First-principles data

[DD-PBE0 on HSE06 geometries] β-Ga2O3 (C2/m), Cr on Ga's site, charge 0, spin 3/2, on the Ga site with 6 O at a mean 2.00 Å, about Cs symmetry, nucleus: Ga with 4 O at 1.83 to 1.86 Å, 3.3 Å from the atom with the most spin: quadrupole coupling eQVzz/h of ⁶⁹Ga = 15.4 MHz, net spin on the atom (in its Voronoi cell) = 0.002 electrons
[r²SCAN on HSE06 geometries] wurtzite gallium nitride, P_{N}-H_{i} complex, charge 0, spin 1/2, about Cs symmetry, nucleus: Ga with 4 N at 1.95 to 1.97 Å and 1 H at 2.22 Å, 2.22 Å from the atom with the most spin, mean of 2 alike (remark: this charge is never the stable one): quadrupole coupling eQVzz/h of ⁶⁹Ga = 4.75 MHz, net spin on the atom (in its Voronoi cell) = 0.007 electrons
[r²SCAN on HSE06 geometries] IGZO (InGaZnO4) (P2/m, No. 10), Vac_{In}-Vac_{O} complex, Ga and Zn ordered in rows, charge 0, spin 1/2, on the In site with 6 O at a mean 2.19 Å and the O site with 3 In and 1 Zn at a mean 2.12 Å, about Cs symmetry, nucleus: Ga with 5 O at 1.87 to 2.16 Å, 3.71 Å from the atom with the most spin, mean of 2 alike: quadrupole coupling eQVzz/h of ⁶⁹Ga = 8.54 MHz, net spin on the atom (in its Voronoi cell) = -0.001 electrons